Computed values

compound  symmetry  functional  remark  formation energy from the elements [eV/atom]
Fe2CoNi  P4/mmm  revPBE  doubtful: it includes the strain energy of another functional's geometry  -0.02
Ga3AlIn2N6  P31m  SevenNet-0+D3(BJ) (machine-learned potential)  -  -0.54